bare W(100), one impact of a neutral 8 eV He atom, incident along the normal, on a line that passes 0.93 Å from W at the top and 1.44 Å from W 1.5 Å below the top, slab at 0 K by r2SCAN molecular dynamics (remark: one trajectory, not a mean) -> greatest depth of the He (below the host's highest atom, negative above it) -0.62 Å, closest approach of the projectile to any W atom 1.35 Å, greatest recoil energy of any of the slab's W atoms 0.24 eV